Simulation summary

[PET-MAD-S 1.6 (machine-learned potential)] Cs3RbTe2Cl8Br4 (P-4m2, no. 115): V/N = 34 Å3/atom
[PBEsol] SrYAuSe2S (Pm): V/N = 24 Å3/atom
[MACE-MPA-0 (machine-learned potential)] K2PdHg2Cl8 (C2/m): V/N = 31 Å3/atom
[MACE-MPA-0 (machine-learned potential)] Ac4Cu2Ag2O4SeS3 (Fmm2): V/N = 20 Å3/atom
[WC] Lu2Cu2SrPbSe6 (Amm2, no. 38): V/N = 23 Å3/atom
[rev-vdW-DF2] Li2IrBr4Cl2 (P-1, no. 2): V/N = 23 Å3/atom
[PBEsol] Au4ZnGe (Fddd, no. 70): V/N = 17 Å3/atom
[PET-OMAD-S+D3(BJ) (machine-learned potential)] Zn5In2Te6Se2 (Cm, no. 8): V/N = 28 Å3/atom
[PBEsol] Pd6BC (P312, no. 149): V/N = 13 Å3/atom
[PBEsol] Pt4ZnAu3 (Fmm2, no. 42): V/N = 16 Å3/atom
[PBEsol] CaLa2HfO6 (P21/c): V/N = 14 Å3/atom
[HSEsol] Pd2NiIn3 (P4/mmm, no. 123): V/N = 16 Å3/atom